- TaFeCo in Imma, No. 74: r2SCAN meta-GGA formation energy per atom -0.09 eV/atom
- Sr2CoInO5 in Cmc21, No. 36: r2SCAN+U formation energy per atom -2.26 eV/atom
- MgPt2Cu in P4/mmm: r2SCAN meta-GGA formation energy per atom -0.58 eV/atom
- CaMg3Ni2 in P6/mmm, No. 191: r2SCAN meta-GGA formation energy per atom -0.05 eV/atom
- Zr3Ni3PdAs4 in Pm: r2SCAN meta-GGA formation energy per atom -0.87 eV/atom
- Sr3(BO3)2 in C2/m, No. 12: r2SCAN meta-GGA formation energy per atom -3.05 eV/atom
- Cs2RbCo2F7 in Imm2, No. 44: r2SCAN+U formation energy per atom -2.71 eV/atom
- C16H30NiO6 in P-1: r2SCAN+rVV10 formation energy per atom -0.36 eV/atom
- Ni2P in Pnma, No. 62: r2SCAN meta-GGA formation energy per atom -0.47 eV/atom; vs experiment: Ni2P (P-62m): formation enthalpy -44 kcal/mol (298 K)
- Mg2Pd2Zn3 in C2/m: r2SCAN meta-GGA formation energy per atom -0.43 eV/atom
- K2Li2NpS4 in C2/m, No. 12: r2SCAN meta-GGA formation energy per atom -1.68 eV/atom
- BiNb2O6 in C2/m, No. 12: r2SCAN meta-GGA formation energy per atom -2.41 eV/atom
- TiNbZn in P4/nmm, No. 129: r2SCAN meta-GGA formation energy per atom -0.08 eV/atom
- Fr3H2Br in P-3m1, No. 164: r2SCAN+rVV10 formation energy per atom -0.79 eV/atom
- NaCoF4 in P21/c, No. 14: r2SCAN+U formation energy per atom -2.49 eV/atom
- MnAg3Zn12 in P4/mmm, No. 123: r2SCAN meta-GGA formation energy per atom -0.02 eV/atom
- Pb3Bi2Te2Se4 in R-3m: r2SCAN+rVV10 formation energy per atom -0.52 eV/atom
- Ag3Zn in P63/mmc, No. 194: r2SCAN meta-GGA formation energy per atom -0.01 eV/atom
- C15H15N3O5 in P-1: r2SCAN+rVV10 formation energy per atom -0.32 eV/atom
- Nb12Pd3In in Pmmm, No. 47: r2SCAN meta-GGA formation energy per atom -0.13 eV/atom
- V4Co2N in Fd-3m, No. 227: r2SCAN meta-GGA formation energy per atom -0.55 eV/atom
- Sc2Co2Ge in Immm: r2SCAN meta-GGA formation energy per atom -0.46 eV/atom
- CaLaAl2 in Amm2, No. 38: r2SCAN meta-GGA formation energy per atom -0.33 eV/atom
- Ba6RhPdAu2 in R3, No. 146: r2SCAN meta-GGA formation energy per atom -0.48 eV/atom